Calculated properties

PET-MAD-S 1.6 (machine-learned potential) predicts that BaLa2Pt in R-3m has an average volume per atom of 41 Å^3/atom.
DFT-HSE06 predicts that Sn4AuRb3 in No. 59 has a calculated smallest valence-to-conduction band gap at the same k-point of 1.253 eV.
DFT-r2SCAN predicts that Cs3RbCd2Pb2 in Pm has an average electron effective mass of 0.53 m_e.
SOGGA gives the (110) Ru3Ti5 surface in No. 123 (4.3 Å film) an E_vac − E_F of 4.2 eV.
DFT-r2SCAN predicts that Mg2Sb3As in No. 8 has an average volume per atom of 27 Å^3/atom.
r2SCAN+rVV10 predicts that a neutral Sn-on-Zr antisite in ZrSn2Se6 in P-3m1 (36-atom cell, from the pure elements) has a formation energy of 3.9 eV.
BEEF-vdW predicts that ZnBaGe3 in No. 107 has a density of electronic states g(E) within roughly 0.4 eV on either side of the Fermi level of 0.324 states/eV per atom.
SOGGA predicts that Fe2USi2 in No. 139 has a total magnetic moment per atom of 0.1 μ_B/atom.